Computed values

## Si solute at the Σ19(116)[11̄0] symmetric tilt GB in bcc Mo, Mo-site substitution, solute areal density 1.63 nm⁻²
DFT-r2SCAN results
d_min(Si-Mo): 2.52 angstrom
net atomic charge of the Si solute from Bader analysis: -0.67 e
Δδn (normal expansion, relative to clean GB): -0.13 angstrom